First-principles data

PBE+D3 run on demicheleite-(I) (bismuth sulfide iodide), (0 1 0) surface plane, 8.3 Å film (remark: doubtful: it includes the strain energy of another functional's geometry) finished: specific surface energy = 0.47 J/m^2
PBEsol+D3(BJ) run on wurtzite ZnS (P63mc), (10-10) surface, 6.7 Å film (remark: doubtful: it includes the strain energy of another functional's geometry) finished: specific surface energy = 0.68 J/m^2
PET-OMAD-S (machine-learned potential) run on B1 aluminum arsenide, (0 0 1) surface plane, 13.3 Å film finished: specific surface energy = 0.49 J/m^2
PBEsol run on BaZnAsF (P4/nmm), (100) surface, 8.4 Å film finished: specific surface energy = 0.61 J/m^2
TPSS run on anti-CdCl2-type cesium monoxide, (112̄0) surface plane, 18.6 Å film (remark: doubtful: it includes the strain energy of another functional's geometry) finished: specific surface energy = 0.15 J/m^2
PBEsol run on HfTa₂C₃ (#164), (101̄0) surface plane, 8.3 Å film finished: specific surface energy = 4.07 J/m^2
SevenNet-0 (machine-learned potential) run on tetragonal SiS2 (I-42d), (110) surface, 9.5 Å film finished: specific surface energy = 0.52 J/m^2
PBE run on CsNa₂BO₃ (#59), (1 0 0) surface plane, 8.8 Å film finished: specific surface energy = 0.64 J/m^2
PBE run on Al₂GaP₂As (#156), (112̄0) surface plane, 3.9 Å film finished: specific surface energy = 0.60 J/m^2
optB88-vdW run on rock-salt ScN (Fm-3m), (001) surface, 4.5 Å film (remark: doubtful: it includes the strain energy of another functional's geometry) finished: specific surface energy = 1.53 J/m^2
PET-OMAD-S+D3(BJ) (machine-learned potential) run on fergusonite YNbO4 (C2/c), (010) surface, 16.6 Å film finished: specific surface energy = 1.67 J/m^2
PBE+rVV10L run on scheelite-type zirconium germanate, (0 0 1) surface plane, 7.9 Å film (remark: doubtful: it includes the strain energy of another functional's geometry) finished: specific surface energy = 1.07 J/m^2